According to PBEsol, Co3Ru5 (P3m1, #156) has a theoretical band gap Eg of 0.0 eV.
At the r²SCAN+rVV10 level, a sheet of C2MnO6 (R-3, #148) (N = 2 layers) shows an electron affinity (EA) of 5.7 eV.
According to HSE06+D3, BiSbSc2Te6 (Cm, #8) has a theoretical band gap Eg of 1.0 eV.
At the r²SCAN+rVV10 level, HfNbSSeTe2 (P1, #1) (remark: doubtful: it includes the strain energy of another functional's geometry) shows an enthalpy of formation of -1.0 eV/atom.
According to HSE06, Cl2F2PdRb2 (Pmm2, #25) has a theoretical highest occupied to lowest unoccupied eigenvalue gap of 3.377 eV.
According to PBEsol+DMFT, Ta on the Ge site (site 2 of 2) in kagome iron germanide (1 out of 18) has a max. long-lived d moment (PM state) of 1.148 μB and a maximum instantaneous local moment of a d shell of 1.967 μB.
According to rVV10, a neutral Fe vacancy defect in ordered FeS0.5Se0.5 (P4mm, #99) (periodic cell with 32 atoms) (remark: doubtful) has a D(E) averaged from about 0.4 eV below to about 0.4 eV above EF of 0.703 states/eV per atom, a spin polarisation in the vicinity of the Fermi level of -7.76 %, a net μ_spin per cell of 0.927 μB and a largest local spin magnetic moment μ_spin of 1.259 μB.
At the HSEsol level, BaGa2Ni2(100) surface (I4/mmm, #139) (t_film = 8.3 Å) (remark: doubtful: it includes the strain energy of another functional's geometry) shows a surface energy per unit area of 1.0 J m-2.
According to mBEEF, Cu2MgZn4(0001) surface (R-3m, #166) (t_film = 12.4 Å) (remark: doubtful) has a WF of 4.0 eV.
At the HSE03+SOC level, Cd2ZnS2Te (P3m1) (remark: doubtful: the gap is so narrow that the bands may be crossed or inverted) shows a theoretical min. direct gap of 0.057 eV.
At the PBEsol+DMFT level, Sr3Ga3Ge2NbO14 (P321) shows a max. long-lived d moment (PM state) of 0.000 μB and a maximum instantaneous local moment of a d shell of 1.343 μB.
According to r²SCAN, InNOZn(010) surface (Pmc21, #26) (t_film = 11.6 Å) has an electron affinity (EA) of 5.2 eV.
At the r²SCAN+SOC level, N3Ti2Zr2(001) surface (C2/m, #12) (t_film = 10.2 Å) shows a theoretical band gap Eg of 0.0 eV.
According to r²SCAN+SOC, I on the Te site (next to 4 Zn) in Mg2Se3Te3Zn4 (Cm, #8) (1 out of 9) (remark: doubtful) has a substitutional energy of 1.4 eV.
According to PBEsol, the (10-10) surface of NaTl2CrCl6 (P-3m1) (6.0 Å film) has a valence band maximum below the vacuum level of 5.7 eV.
According to r²SCAN, Cl on the Se site in Ag2BaS3SeSn (P1, #1) (1 out of 4) has a cell length a of 6.454 Å, a b lattice parameter of 6.503 Å, a c-axis lattice parameter of 6.517 Å, a ⟨d⟩ from the doped site to its 2 NNs of 2.734 Å and a volumetric strain based on volume per atom of 0.115 %.